* bixbyite indium oxide, substitutional N impurity at the O site (NO), charge 0, spin 1/2, about C1 symmetry, nucleus: O with 4 In at 2.15 to 2.25 Å, 2.89 Å from the atom with the most spin: r2SCAN on HSE06 geometries (remark: in a test radical the isotropic part was over 25% off the all-electron value) isotropic hyperfine parameter a for ¹⁷O -6.86 MHz, b(¹⁷O) in A∥ = a + 2b -6.74 MHz
* Cl–Si(100)(2×1) with one Si–Cl bond per dimer atom, O atom (in C4H8O; bonded to C, and to Si of the surface) of reacted butanal (inserted into a surface Si-Si bond), adsorption density 0.85 nm⁻²: HSE06 ΔSCF on r2SCAN+rVV10 geometries (remark: not checked against measurements; other products may be lower) core-level O 1s binding-energy shift (relative to O bonded to C in gaseous butanal) -1.05 eV
* V_N defect in the interface region of SiO$_2$ on GaN(1$\bar{1}$00), 3.4 Å deep in GaN, measured from interface 2, 4-fold coordinated by Ga: HSE (remark: one site in one model; this method missed its lab check) defect level (+1/0) above E$_V$ of a-SiO$_2$ 4.21 eV, CTL (+1/0) depth below the a-SiO$_2$ CBM 3.26 eV, 0/-1 CTL relative to the GaN VBM 3.07 eV, energy from the 0/-1 defect transition level up to the GaN CBM 0.14 eV, defect level (0/-1) above E$_V$ of a-SiO$_2$ 4.34 eV, CTL (0/-1) depth below the a-SiO$_2$ CBM 3.13 eV
* bare NiSi(010), in the setting Pnma, whose b is the shortest axis, reacted EtCOOH (split into C3H5O (on Ni and Si) and OH (on Si)), coverage 0.89 per nm²: r2SCAN on r2SCAN+rVV10 geometries (remark: the thin slab distorts; the surface is metastable, as it has a lower form; other products may be lower) Φ (with adsorbate) 4.68 eV
* α-cristobalite SiO2(101) with 4.9 single silanols per nm², Ru atom (in C2HO3Ru; bonded to 2 C and O, and to 2 O of the surface) of the adsorbed product of the step O-Ru(C5H5)(CO)2* + H2O → O-Ru(OH)(CO)2* + CpH (earlier: RuCpEt(CO)2 binds at O-H and loses Et as C2H6), coverage 0.61 per nm²: r2SCAN ΔSCF on r2SCAN+rVV10 geometries (remark: its lab check passed, but had no case like this; its calibration, in a metal, may not carry over; the product may have lower forms; less sure for a transition metal in a compound) Ru 3d5/2 XPS peak position on a binding-energy scale zeroed at the adsorbate-free surface's vacuum level and calibrated with one measured line 289.47 eV
* the gas-phase dissociative electron attachment e⁻ + MoCp(OH)2 → MoCp(OH)⁻ + OH: r2SCAN-D4//ωB97X-D3(BJ) (remark: not checked against measurements; a ground state's spin is unsure) thermochemical threshold at 0 K 3.47 eV
* non-crystalline In–Ga–Zn oxide with [In]:[Ga]:[Zn] = 4:1:1, O atom (neighbours Ga at 1.86 Å (which has 4 O), Zn at 2.03 Å (4 O), Zn at 2.07 Å (4 O), In at 2.30 Å (4 O); 2.62 Å from the defect) at an O vacancy (charge 0; the missing O was bonded to 1 In, 1 Ga and 2 Zn; nearest metals Ga at 1.6 Å, In at 1.7 Å, Zn at 2.4 Å, Zn at 2.5 Å and Zn at 3.5 Å): r2SCAN with half a core hole (remark: such values missed their lab check; a learned potential made the glass) oxygen K-edge absorption threshold shift ΔE relative to the same atom in the absence of the defect -0.15 eV, O K-edge XANES centroid shift (same atom, with defect minus without) 0.07 eV
* non-crystalline InGaZnO$_4$, Zn atom (bonded to 4 O; to 5 O without the defect; 2.58 Å from the defect) at an O vacancy (charge +2; the missing O was bonded to 1 In and 3 Zn; nearest metals Zn at 2.0 Å, Zn at 2.1 Å, In at 2.3 Å, Zn at 2.6 Å and In at 3.2 Å): r²SCAN (remark: not checked against measurements; a learned potential made the glass; without the cell's charged background, about 0.2 eV higher per unit of positive charge; with the core hole its sign may differ) Zn 1s binding energy shift without final-state effects, relative to the Zn average in the defect-free film 0.14 eV, Zn 1s binding energy shift in the initial-state approximation, relative to the same atom without the defect 0.07 eV
* gas-phase dissociation Te(OH)(OiPr)⁻ → Te(OiPr)⁻ + OH: ωB97M-V//ωB97X-D3(BJ) (remark: not checked against measurements) ΔE of dissociation at 0 K 2.05 eV
* amorphous gallium-zinc oxide (1:1 Ga:Zn), O atom (bonded to 2 Ga and 1 Zn at 1.82 to 1.96 Å), melt-quench model no. 1, without defects: LAK on r2SCAN geometries (remark: such values missed their lab check; a learned potential made the glass) C_Q (e²qQ/h) of ¹⁷O 5.23 MHz
* gaseous Zr(OMe)4(NH3), name: amminetetramethoxozirconium: ωB97X-D3(BJ) zero-point energy 5.541 eV
* hydroxylated ZrO$_2$($\bar{1}$11) in the monoclinic phase, with 4.5 bridging OH/nm², reaction [C5H13O2Si]* + Hf(NMe2)4 → NMe2* + [C5H13O2Si]Hf(NMe2)3* (Hf(NMe2)4 = tetrakis(dimethylamido)hafnium) at a full inhibitor layer of trimethoxy(propyl)silane (bound by Si(nPr)(OMe)3 + H* → SiC5H13O2* + CH4O; 2.3 per nm²), 1.33 nm² of surface per supercell: ωB97M-V//r2SCAN+rVV10 (remark: not checked against measurements; from a constrained structure, not a true saddle) E$_{TS}$ − E(separated reactants) 2.89 eV, E$_{TS}$ − E$_{IS}$, with the adsorbed state as initial state (IS) 3.64 eV
* free pair of neutral neon and barium atoms, unrestricted formalism, lowest electronic state obtained: scalar-relativistic r2SCAN (remark: the basis may hold a barely bound electron too tightly) expectation value of the total spin-squared operator S² at r = 0.35 Å 0.01
* the gas-phase reaction TeH(OSiMe3) → Te + SiMe3(OH): PBE0-D3(BJ) (remark: not checked against measurements; spin-orbit coupling is treated only roughly) reaction enthalpy at 298 K 46.9 kJ mol⁻¹, reaction entropy change at 298 K, 1 bar 118 J/(mol K)
* a-Al$_2$O$_3$ slab with 7.2 surface OH per nm², reaction Mo(CO)6 → Mo(CO)5* + CO at a full inhibitor layer of methanethiol (bound by MeSH + OH* → CH3S* + H2O; 4.5 per nm²), less one molecule per cell,, surface cell area 1.11 nm², p = 10 Pa: transition-state theory on HSE06-D3(BJ)//r2SCAN+rVV10 (remark: not checked against measurements; from a constrained structure, not a true saddle; one patch of a glass that a learned potential made; the slab has a lower form; with estimated vibrations) log10(r$_{net}$ / s⁻¹) per site at 150 °C, competing reactions neglected -20.4, log10(r$_{net}$ / s⁻¹) per site at 250 °C, competing reactions neglected -16.5, log10(r$_{net}$ / s⁻¹) per site at 350 °C, competing reactions neglected -13.9
* uncovered (110) face of tungsten, Mo atom (in MoO2; bonded to 2 O, and to 3 W of the surface) of the adsorbed product of the step MoO2Cl* → MoO2* + Cl* (earlier: MoO2Cl2 dissociates at its bond to Cl), adsorption density 0.88 nm⁻²: r2SCAN ΔSCF on r2SCAN+rVV10 geometries (remark: its lab check passed, but had no case like this; its calibration, in a metal, may not carry over; the product may have lower forms; less sure for a transition metal in a compound) Mo 3d5/2 core-level binding energy relative to E$_F$ (calibrated against one experimental peak) 227.30 eV